DFT results

Tl2PdFBr3 (#38), I on the Br site (site 1 of 2), site fraction 1/12
functional: DFT-LDA
remark: doubtful: it includes the strain energy of another functional's geometry
substitution energy: 0.35 eV

Co2PtNi8 (C2/m), (001) surface, 10.7 Å film
functional: vdW-DF-C09
remark: doubtful: it includes the strain energy of another functional's geometry
surface energy: 3.52 J/m²

URuB4 (#65), neutral B vacancy (site 3 of 3), supercell of 24 atoms
functional: DFT (PBEsol)
density of states within about 0.4 eV of the Fermi level: 0.930 states/eV per atom

CsCl-type UAs(110) surface, 14.6-Å-thick slab
functional: MS1
work function: 3.46 eV

Ca2PtAu(110) surface (#123), 12.4-Å-thick slab
functional: HSE06 hybrid DFT
remark: doubtful: it includes the strain energy of another functional's geometry
surface energy: 0.70 J/m²

Sc3Cu4Si2 (P-62m), neutral Cu-on-Si antisite, 27-atom cell, from the pure elements
functional: MACE-MPA-0 (machine-learned potential)
formation energy: 1.57 eV

TiRhSi, (100)-oriented film, thickness ~12 Å, Nb replacing the outermost Ti atoms
functional: r2SCAN meta-GGA
remark: doubtful
work function: 3.47 eV

Hf2ZnIn(110) surface (#123), 8.5-Å-thick slab
functional: DFT (PBEsol)
calculated band gap: 0.00 eV